First-principles data

[GAM] TiWNi₂Si₂ (010) [P2₁/m], 3.6 Å slab: work function = 4.4 eV